Calculated properties

crystal, space group, case, functional, result
LuAgOS, "I-4m2, No. 119", -, SevenNet-0 (machine-learned potential), min. optical phonon freq. at Γ (imag. as negative) -223.3 cm-1
Ni₆MoSi₆, "P6/mmm, No. 191", -, PET-OMat-S (machine-learned potential), min. optical phonon freq. at Γ (imag. as negative) -60.29 cm-1
K₂TaNbO₆, "Pm, No. 6", -, DFT (PBEsol), min. optical phonon freq. at Γ (imag. as negative) -104.7 cm-1
Ga₃AlN₂P₂, "Cm, No. 8", -, PET-MAD-S 1.6 (machine-learned potential), min. optical phonon freq. at Γ (imag. as negative) 101.1 cm-1
L10 PtNi, P4/mmm, -, AM05, min. optical phonon freq. at Γ (imag. as negative) 196.4 cm-1
Ge₂Si, "C2/m, No. 12", -0.5% biaxial strain in the (001) plane, Tersoff (force field), min. optical phonon freq. at Γ (imag. as negative) 142.4 cm-1
Cs₂TaNbO₆, "P4/mmm, No. 123", -, DFT (PBEsol), min. optical phonon freq. at Γ (imag. as negative) -339.6 cm-1; mean clamped-ion dielectric constant 7.010; orientationally averaged refractive index in the long-wavelength limit 2.648
AlHf₂VO₈, "I-4, No. 82", -, PET-OMat-S (machine-learned potential), min. optical phonon freq. at Γ (imag. as negative) 122.1 cm-1
TaW2, Fmmm, -, DFT (PBEsol), min. optical phonon freq. at Γ (imag. as negative) 120.1 cm-1
ordered AlP₀.₅Sb₀.₅, "R3m, No. 160", "-1.5% biaxial strain in the (10-10) plane, other dimensions held", PET-OMAD-S (machine-learned potential), min. optical phonon freq. at Γ (imag. as negative) 63.57 cm-1
ordered Si₀.₅Ge₀.₅, "Pm, No. 6", -1% uniaxial strain along [001], GFN1-xTB (tight binding), min. optical phonon freq. at Γ (imag. as negative) 55.69 cm-1
ZrHfO4, P-4m2, +2% biaxial strain in the (001) plane, PET-OMat-S (machine-learned potential), min. optical phonon freq. at Γ (imag. as negative) -31.54 cm-1
CeOTe, "F-43m, No. 216", -, SevenNet-0 (machine-learned potential), min. optical phonon freq. at Γ (imag. as negative) -200.6 cm-1
hexagonal-diamond Ge, -, at 1.5 GPa, GFN1-xTB (tight binding), min. optical phonon freq. at Γ (imag. as negative) 47.14 cm-1
WMo₃S₆Te₂, "Imm2, No. 44", -, PET-OMAD-S+D3(BJ) (machine-learned potential), min. optical phonon freq. at Γ (imag. as negative) 33.38 cm-1
ordered ZnS₀.₅Te₀.₅, "P3m1, No. 156", -, revPBE+U, min. optical phonon freq. at Γ (imag. as negative) 51.86 cm-1